First-principles data

La3Rh4Si4 [Immm, No. 71] by DFT-r2SCAN => bulk modulus 127 GPa